First-principles data

When rhombohedral LaPt4AuGa2 (space group R-3m) is calculated with r2SCAN, the density of states within about 0.2 eV of the Fermi level is 0.430 states/eV per atom.
We ran r2SCAN on tetragonal ZnAuAlTe4 (space group I-4) and found that its energy of formation is -0.3 eV/atom.
When Rb3ReO4 (space group Imm2) is calculated with PBEsol, the onset of strong absorption (10 per μm) is 2.843 eV, the reflectance at 589 nm is 12.35 %, the refractive index at 589 nm is 2.049 and the extinction coefficient at 589 nm is 0.233.
When trigonal PdAuSb2 (space group P-3m1) (under an applied pressure of 2 GPa) is calculated with MACE-MPA-0 (machine-learned potential), the volume is 22 Å³/atom.
When PtF4 (space group I41md) is calculated with BLYP (remark: doubtful: the cell's symmetry or starting geometry may have kept it from a lower structure), the mean electron mass is 4.33 m_e.
We ran evGW0@r2SCAN on monoclinic LiAlSiGeO6 (space group P2) (+1% biaxial strain parallel to (010)) and found that its computed smallest direct gap is 8.111 eV.
When TaPd (space group P4/nmm) is calculated with PBEsol, the density of states within about 0.2 eV of the Fermi level is 0.543 states/eV per atom and the mean Fermi velocity is 4.530 10⁵ m/s.
When orthorhombic Zr2Ti4GeAs2 (space group Amm2) is calculated with LDA (VWN), the density of states within about 0.2 eV of the Fermi level is 0.562 states/eV per atom.
When monoclinic Ba5YN6 (space group C2/m) is calculated with PBEsol, the computed band gap is 0.0 eV.
We ran PBEsol+DMFT on rhombohedral CoRh3P4S4 (space group R3) and found that its largest lasting moment of a d shell in the paramagnet is 0.048 μB and its largest instantaneous moment of a d shell is 1.309 μB.
We ran PBEsol+DMFT on tetragonal Ba2RuMgN (space group P4/mmm) and found that its computed band gap is 0.0 eV.
We ran r2SCAN on tetragonal Zr4RuPd (space group P4/mmm) and found that its lattice constant a is 3.296 Å, its lattice constant c is 10.78 Å, its density is 8.115 g/cm³ and its mean distance to the nearest neighbour is 2.866 Å.
When trigonal Ni8AuPdSn2 (space group P3m1) is calculated with MACE-MPA-0 (machine-learned potential), the lowest optical phonon at the zone centre (negative if imaginary) is 32.56 cm⁻¹.
We ran r2SCAN on Zr4P3O (space group Cmmm) (+3.6% shear strain between [001] and [010]) and found that its mean distance to the nearest neighbour is 2.502 Å, its shortest distance from O to its first shell of neighbours is 2.411 Å and its longest distance from O to its first shell of neighbours is 2.509 Å.
We ran EAM (force field) on Zr2Ti2Au (space group Cmmm) (remark: doubtful: it relaxed to a cell whose proportions differ from the given one's by over 8%; without LO-TO splitting) and found that its top optical phonon is 241 cm-1.
We ran PBEsol on Ti3HfO (space group Pm-3m) (remark: without LO-TO splitting) and found that its top optical phonon is 518 cm-1.